Within DFT (r2SCAN), ordered Ca2Ta0.5Nb0.5N3 (C2) is found to have a mean distance from the Ca site to its 5 nearest neighbours of 2.412 Å.
Within DFT (r2SCAN), BaBiCaO6Ta (Cm) is found to have a mean distance from the Ca site to its 5 nearest neighbours of 2.405 Å.